crystal & symmetry & case & theory & remark & result & expt. \\
\hline
BiSb3Se2Te4 & #8 & two-dimensional crystal, number of layers: 1 & PBEsol+D3(BJ) & doubtful & hole mass (harmonic mean over directions) 0.212 m_e & - \\
(111) bcc indium metal surface & - & thickness t = 6.6 Å & WC & doubtful: it includes the strain energy of another functional's geometry & surface energy 0.47 J/m² & In (I4/mmm): mean surface energy 0.63 J/m² (generally measured just below the melting point) \\
β-trigermanium tetranitride & - & neutral missing N atom (site 1 of 2), supercell of 28 atoms & HSEsol & - & calculated widest gap near the Fermi level 2.406 eV; calculated gap between filled and empty levels 0.000 eV & - \\
Li4AsP3Se8 & #8 & - & GGA-PBEsol & - & mean distance from As to its 3 nearest neighbours 2.490 Å; mean distance from P to its 3 nearest neighbours 2.355 Å & - \\
wolframite-type ScTaO4 & P2/c & (010) surface, 5.7 Å film & MACE-MPA-0 (machine-learned potential) & - & surface energy 0.70 J/m² & - \\
corundum (aluminum(III) oxide) & - & (0001) surface plane, thickness t = 8.8 Å & PET-OMat-S+D3(BJ) (machine-learned potential) & - & surface energy 2.05 J/m² & Al2O3 (R-3c): mean surface energy 1 J/m² (from equilibrium with liquid nickel, sessile drop) \\
(11-20) Al2NP surface & #160 & thickness t = 3.4 Å & PBEsol+D3(BJ) & - & ionization potential 5.93 eV & - \\
In2NAs & #160 & Hg dopant on an In site (3-fold site), sublattice concentration 1/14 & GGA-PBEsol & - & substitution energy 1.07 eV & - \\
Ge5SiAsP5 & - & two-dimensional crystal & r²SCAN & doubtful & electron affinity 4.13 eV & - \\
ZrNiSi2 & Pmn21 & (010) surface, 5.7 Å film & GGA-PBE & - & density of states within about 0.2 eV of the Fermi level 0.590 states/eV per atom & - \\
Al2GaIn2As5 & #8 & neutral Al on the As site (next to 4 In), relative to the pure elements, supercell of 30 atoms & LAK & doubtful: it includes the strain energy of another functional's geometry & defect formation energy 2.78 eV & - \\
(11-20) rhombohedral elemental bismuth surface & #166 & thickness t = 4.6 Å & PET-MAD-S 1.6 (machine-learned potential) & - & surface energy 0.23 J/m² & Bi (phase not stated): mean surface energy 0.55 J/m² (523 K, approximate value) \\